Simulation summary

## the reaction Rh(C2H4)2(acac)* → Rh(C2H4)2* + acac* on Rh(111) precovered with 6.4 CH3 per nm², 1.57 nm² cell, acac: acetylacetonate
rev-vdW-DF2 results
remark: the barrier may be too high, as the path starts above the reactants' lowest state; the saddle is mainly another motion than the bond's breaking
dTS(Rh-O), breaking bond: 2.27 Å
transition-state imaginary-mode wavenumber with immobile slab atoms, sign dropped: 56 cm-1
net adsorbate charge at the transition state from Bader analysis: -0.28 e
zero-point energy contribution to the forward activation barrier: -0.04 eV